monoclinic ZrO2 (P21/c), Mg on Zr's site next to a vacancy of O, charge -1, spin 1/2, on the O site with 3 Zr at a mean 2.09 Å, about C1 symmetry, nucleus: Zr with 7 O at 2.06 to 2.27 Å, 3.4 Å from the atom with the most spin
functional: r2SCAN on HSE06 geometries
remark: not checked against measurements
⁹¹Zr nuclear quadrupole coupling constant (NQCC): -25.4 MHz